## orthorhombic TiNbMg (Imm2)
DFT-HSE06 results
remark: doubtful: it includes the strain energy of another functional's geometry
heat of formation: 0.20 eV/atom